Computed values

Within PBEsol, a (11-20) thin film of CdHgS2 (ca. 8 Å thick, outermost sulfur exchanged for tellurium) is found to have a theoretical bandgap of 1.43 eV.